Simulation summary

tetragonal PtCo3Pd3Mn (P4mm), same cell size and shape as MnFe3Co3Pt | r2SCAN meta-GGA | electronic DOS in a window of about ±0.2 eV centered on the Fermi energy 0.637 states/eV per atom | degree of spin polarisation around EF -55.90 % | largest single-site spin moment (m_max) 3.708 μB
cubic MoV4Ti (F-43m) | DFT (PBEsol) (remark: doubtful: the average over energy may be far from the value at the Fermi level itself, and can even change the other way) | electronic DOS in a window of about ±0.2 eV centered on the Fermi energy 1.610 states/eV per atom
trigonal AlIn3N3P (P3m1) | DFT-LDA | electronic DOS in a window of about ±0.2 eV centered on the Fermi energy 0.086 states/eV per atom
TaCo (Pm-3m), -3% biaxial strain in the (001) plane | DFT-LDA (remark: not the ground state) | electronic DOS in a window of about ±0.2 eV centered on the Fermi energy 1.474 states/eV per atom | average band velocity magnitude at EF 3.450 10⁵ m/s | degree of spin polarisation around EF -4.38 % | largest single-site spin moment (m_max) 0.148 μB
orthorhombic ZnPb3Se2Te2 (Pmm2), same cell size and shape as Hg3ZnSe2Te2 | r2SCAN+SOC | electronic DOS in a window of about ±0.2 eV centered on the Fermi energy 0.391 states/eV per atom
orthorhombic Ga2ZnCu (Cmcm) | DFT-LDA | electronic DOS in a window of about ±0.2 eV centered on the Fermi energy 0.255 states/eV per atom
orthorhombic Al3Ti2W (Amm2), ε = +2.4% along [001], all other strain components zero | DFT (PBEsol) | electronic DOS in a window of about ±0.2 eV centered on the Fermi energy 0.725 states/eV per atom | strain energy per atom 5.371 meV/atom | tension-positive uniaxial stress 4.784 GPa
TaB (Fm-3m), on the lattice of TaC | MS1 | electronic DOS in a window of about ±0.2 eV centered on the Fermi energy 0.166 states/eV per atom | average band velocity magnitude at EF 6.982 10⁵ m/s
cubic uranium trisilicide (Pm-3m), +1.5% (001) biaxial strain | LDA+SOC | electronic DOS in a window of about ±0.2 eV centered on the Fermi energy 0.909 states/eV per atom | average band velocity magnitude at EF 3.567 10⁵ m/s | strain energy per atom 6.217 meV/atom | mean in-plane stress σ∥ (positive = tensile) 4.096 GPa
rhombohedral Sn6AgPd (R-3) | r2SCAN meta-GGA | electronic DOS in a window of about ±0.2 eV centered on the Fermi energy 0.414 states/eV per atom
InCuO (Cmme), at 5 GPa | DFT (PBEsol) | electronic DOS in a window of about ±0.2 eV centered on the Fermi energy 0.134 states/eV per atom
rhombohedral Cd5S3SeTe (R3m), pressure: 8 GPa | rSCAN | electronic DOS in a window of about ±0.2 eV centered on the Fermi energy 0.101 states/eV per atom
tetragonal NiPtCo3Ru5 (P4mm) | r2SCAN meta-GGA | electronic DOS in a window of about ±0.2 eV centered on the Fermi energy 1.135 states/eV per atom | degree of spin polarisation around EF -8.30 % | largest single-site spin moment (m_max) 1.464 μB
tetragonal Au3MnTi4 (P4/mmm) | HSE06 hybrid DFT | electronic DOS in a window of about ±0.2 eV centered on the Fermi energy 0.432 states/eV per atom | degree of spin polarisation around EF -17.23 % | largest single-site spin moment (m_max) 0.878 μB
tetragonal Cd5TiSc4 (P4/mmm), +1% (110) biaxial strain | HSE06 hybrid DFT | electronic DOS in a window of about ±0.2 eV centered on the Fermi energy 0.538 states/eV per atom | degree of spin polarisation around EF -5.29 % | largest single-site spin moment (m_max) 1.182 μB
Nb6FeSb2 (P-62m) | OFR2 | electronic DOS in a window of about ±0.2 eV centered on the Fermi energy 0.714 states/eV per atom